Calculated properties

r2SCAN gives Ba$_3$Cu$_2$Ge$_4$ [C2/m, monoclinic] an elastic stiffness C44 of 31.0 GPa, an elastic stiffness C55 of 34.0 GPa, an elastic stiffness C66 of 31.9 GPa, an elastic stiffness C15 of -1.0 GPa, an elastic stiffness C25 of -5.9 GPa and an elastic stiffness C35 of -5.5 GPa. r2SCAN+rVV10 gives C$_9$H$_{10}$HoNO$_9$ [P-1, triclinic] an elastic stiffness C11 of 28.0 GPa, an elastic stiffness C12 of 16.6 GPa, an elastic stiffness C13 of 12.3 GPa, an elastic stiffness C22 of 36.8 GPa, an elastic stiffness C23 of 14.7 GPa and an elastic stiffness C33 of 76.1 GPa. r2SCAN predicts that L21 Ru$_2$FeSi has a CIE L* of 78, a CIE a* of 2, a CIELAB yellow-blue coordinate b* of -4 and a CIELAB chroma C* of 4. r2SCAN predicts that antiperovskite Mn$_3$SnN has a magnitude of the Mn spin magnetic moment with spin-orbit coupling of 3.17 Bohr magnetons. r2SCAN gives Y$_7$Al [Fm-3m, cubic] a R at λ = 450 nm of 47 %, a R at λ = 550 nm of 55 %, a R at λ = 633 nm of 64 % and a R at λ = 650 nm of 66 %. r2SCAN gives PdAu$_6$Zn$_2$ [C2/m, monoclinic] a resistivity × MFP, worst axis of 16.0 ×10⁻¹⁶ Ω m². r2SCAN predicts that Fe$_{14}$CoAl [Cmmm, orthorhombic] has a free-carrier plasma frequency of 5.04 eV, a Fermi-surface rms average of v$_F$ of 5.01 ×10⁵ m/s, a resistivity–mean free path product (ρλ) of 12.2 ×10⁻¹⁶ Ω m², a minimum plasma frequency of 4.87 eV, a largest intraband plasma frequency of 5.24 eV and a ρλ product along the best axis of 10.5 ×10⁻¹⁶ Ω m². r2SCAN predicts that Hf3TaRu4 [P4/mmm] has a bulk modulus B$_0$ of 222 GPa. r2SCAN gives Cu2RhSeS2 [No. 12] an atomic volume of 18.0 Å³/atom. r2SCAN+U+rVV10 gives TlCoBr$_4$ [P-1, triclinic] a Tl 6s PDOS at E$_F$ (states/eV/Tl atom) of 0.17, a Tl 6p PDOS at E$_F$ (states/eV/Tl atom) of 0.018, a Co 3d PDOS at E$_F$ (states/eV/Co atom) of 0.048 and a Br 4p PDOS at E$_F$ (states/eV/Br atom) of 0.076. r2SCAN gives La6CoNiAg2 [R-3] an interband contribution to ε$_2$ at 0.5 eV of 105, an interband contribution to ε$_2$ at 0.75 eV of 54, an interband contribution to ε$_2$ at 1 eV of 31, an interband contribution to ε$_2$ at 1.25 eV of 28, an interband contribution to ε$_2$ at 1.5 eV of 23 and an interband contribution to ε$_2$ at 2 eV of 14. r2SCAN predicts that Ag2NiMn2S6 [C2/m] has an average Bader volume per Ag atom of 26.0 Å^3, an average Bader volume per Ni atom of 10.1 Å^3, an average Bader volume per Mn atom of 9.0 Å^3 and an average Bader volume per S atom of 23.0 Å^3. r2SCAN+rVV10 predicts that Ba$_2$PdZrSe$_5$ [Cmc2$_1$, orthorhombic] has an atomic volume of 27.0 Å³/atom. r2SCAN predicts that FrCa(CO$_3$)F [P-62m, hexagonal] has an electron mass m* in the basal (ab) plane of 0.46 m_e and an electron effective mass along the c axis of 0.58 m_e. r2SCAN gives La$_2$HfO$_5$ [Pnma, orthorhombic] a d$_{NN}$(Hf–O) of 1.93 Å and a d$_{NN}$(La–O) of 2.43 Å. r2SCAN predicts that Ca$_2$MgZn$_4$In$_3$ [P-4m2, tetragonal] has a resistivity × MFP, worst axis of 18.2 ×10⁻¹⁶ Ω m². r2SCAN + SOC gives cubic sodium magnesium trifluoride a split-off energy Δ$_{so}$ of 0.033 eV, a hole-band spin splitting of 0.00 meV, a coefficient α of the SOC-induced valence-band spin splitting of 0.00 eV Å, a conduction-band spin splitting of 0.00 meV and a conduction-band spin-splitting coefficient α of 0.00 eV Å. r2SCAN gives Ba4Sr3Ca2 [C2/m] a magnetization of 0.002 T and a spin polarization at E$_F$ of 15 %. r2SCAN gives barium hexagallate [P6$_3$mc, hexagonal] an elastic stiffness C11 of 356 GPa, an elastic stiffness C12 of 167 GPa, an elastic stiffness C13 of 101 GPa, an elastic stiffness C33 of 265 GPa and an elastic stiffness C44 of 72.8 GPa. r2SCAN gives BaRuIrP$_2$ [I-4m2, tetragonal] a R at λ = 450 nm of 35 %, a R at λ = 550 nm of 43 %, a R at λ = 633 nm of 47 % and a R at λ = 650 nm of 47 %. r2SCAN predicts that Ba$_3$ReO$_5$Cl$_2$ [Cmcm, orthorhombic] has an atomic volume of 21.2 Å³/atom. r2SCAN+rVV10 predicts that Ag$_2$PbInCl$_8$ [P2/m, monoclinic] has a net magnetization of 0.08 μB per atom. r2SCAN gives K2TaF8 [P-1] an electron effective mass m$_n$* (density of states) of 19 m_e, an effective DOS N$_c$ (T = 300 K) of 2.1e+21 cm⁻³, a separation between the lowest conduction band and the next one of the same spin of 2.94 eV, an energy distance to the bottom of the conduction band of opposite spin of 2.98 eV, a density-of-states mass m$_d$* for holes of 30 m_e and a valence band effective density of states N$_v$ at room temperature of 4.1e+21 cm⁻³. r2SCAN+rVV10 gives Ca(OTf)2 [R-3, rhombohedral] an electron effective mass m$_n$* (density of states) of 0.98 m_e, an effective DOS N$_c$ (T = 300 K) of 2.4e+19 cm⁻³, an energy separation to the next conduction band of 0.37 eV, a valence-band hole effective mass of 9.4 m_e, a density-of-states mass m$_d$* for holes of 18 m_e and a valence band effective density of states N$_v$ at room temperature of 1.9e+21 cm⁻³.